* β-Si$_{3}$N$_{4}$ (0001) surface without adsorbates, surface N atom (bonded to 2 Si, and to Si of the adsorbate; 0.3 Å below the adsorbate-free surface's top heavy atom) beside the adsorbed product of the step SiCl3* → SiCl2* + Cl* (earlier: Si2Cl6 dissociates at its bond to SiCl3; SiCl3 = trichlorosilyl), coverage 0.67 per nm²: r²SCAN+rVV10 (remark: the surface is metastable, as it has a lower form; the product may have lower forms) smallest bond length d(N–Si) 1.70 Å, longest N-Si bond distance 1.76 Å, surface–adsorbate N–Si bond length 1.84 Å